Simulation summary

C-type yttria, Y-site Hf complexed with O-site N, charge -1, spin 1/2, on the Y site with 6 O at a mean 2.28 Å, about C1 symmetry, nucleus: Y with 6 O at 2.24 to 2.38 Å, 3.81 Å from the atom with the most spin by DD-PBE0 on HSE06 geometries (remark: hardly checked against measurements for such a metal; the orbital term is left out, and may be large; the isotropic part lacks core polarization) → ⁸⁹Y isotropic hyperfine coupling constant -21.6 MHz, anisotropic ⁸⁹Y hyperfine parameter b (A∥ = a + 2b) -2.64 MHz